{"formula": "Nb1 Ti5", "sg": "Amm2", "case": "(010) facet, 9.8-Å-thick slab", "xc": "PBEsol", "work function [eV]": 3.46}
{"formula": "Ca1 Cu1 Mg1", "sg": "Pbcm", "case": "(100) facet, 17.1-Å-thick slab", "xc": "HSE06", "work function [eV]": 2.87}
{"formula": "Cr1 Rh1 Ti2", "sg": "P4/mmm", "case": "(110) facet, 8.5-Å-thick slab", "xc": "r2SCAN", "work function [eV]": 4.34}
{"formula": "Sr4Sb2N", "case": "(100) film, about 10 Å thick (on the ordered crystal's own axes), with As for the outermost Sb", "xc": "HSE06", "work function [eV]": 3.44}
{"formula": "TiRu3Al2", "sg": "P-3m1", "case": "(11-20) surface, 8.5 Å film", "xc": "MS0", "work function [eV]": 4.71}
{"formula": "CaAuAl2", "sg": "Cmcm", "case": "(001) surface, 7.0 Å film", "xc": "PBEsol", "work function [eV]": 3.86}
{"formula": "Ba2Cd", "sg": "I4/mmm", "case": "(110) surface, 8.9 Å film", "xc": "PBEsol+SOC", "work function [eV]": 2.59}
{"formula": "D022 WNi3", "case": "(100) facet, 5.3-Å-thick slab", "xc": "HISS+SOC", "work function [eV]": 4.83}
{"formula": "HfNb2MoC4", "sg": "C2/m", "case": "(010) surface, 7.9 Å film", "xc": "AM05", "work function [eV]": 3.46}
{"formula": "InAl5", "sg": "P4/mmm", "case": "(110) surface, 6.3 Å film", "xc": "GAM", "work function [eV]": 4.29}
{"formula": "Cu1 Ir8", "sg": "I4/mmm", "case": "(100) facet, 8.1-Å-thick slab", "xc": "HSE06", "work function [eV]": 4.62}
{"formula": "S1 Ta2", "case": "2D slab", "xc": "r2SCAN+SOC", "work function [eV]": 3.82}
{"formula": "Ag5 Bi1 Pd6", "sg": "Cmmm", "case": "(010) facet, 6.2-Å-thick slab", "xc": "PBEsol", "work function [eV]": 4.95}
{"formula": "Ca4 In1 Zn3", "sg": "I4/mmm", "case": "(100) facet, 7.8-Å-thick slab", "xc": "HSE06", "work function [eV]": 3.28}
{"formula": "In1 Ti3", "sg": "I4/mmm", "case": "(100) facet, 6.0-Å-thick slab", "xc": "r2SCAN", "work function [eV]": 3.91}
{"formula": "SmCuSb2", "sg": "P4/nmm", "case": "(100) surface, 4.3 Å film", "xc": "r2SCAN", "work function [eV]": 3.91}
{"formula": "Pb1 Te2", "sg": "I4/mcm", "case": "(100) facet, 3.4-Å-thick slab", "xc": "r2SCAN", "work function [eV]": 4.87}
{"formula": "Au1 Ba1 Mg1", "sg": "P4/nmm", "case": "(101) facet, 11.9-Å-thick slab", "xc": "HSE06", "work function [eV]": 3.29}
{"formula": "Co1 Ge4 Ni1 Ru2", "sg": "Cm", "case": "(010) facet, 7.5-Å-thick slab", "xc": "vdW-DF-cx", "work function [eV]": 4.61}
{"formula": "Ag5 Pt7", "sg": "C2/m", "case": "(001) facet, 13.7-Å-thick slab", "xc": "r2SCAN", "work function [eV]": 5.29}
{"formula": "MgRh2Zn2", "sg": "P4/mbm", "case": "(100) surface, 10.3 Å film", "xc": "r2SCAN", "work function [eV]": 4.28}
{"formula": "P1 Sc3 Te1", "sg": "P2_1/m", "case": "(010) facet, 5.8-Å-thick slab", "xc": "PBEsol", "work function [eV]": 3.31}
{"formula": "Mo1 P4 Ta2 W1", "sg": "P-6m2", "case": "(11-20) facet, 6.5-Å-thick slab", "xc": "r2SCAN", "work function [eV]": 4.35}
{"formula": "Mg1 Ni1 Sn2", "sg": "Cmmm", "case": "(100) facet, 11.5-Å-thick slab", "xc": "HSE12s", "work function [eV]": 4.20}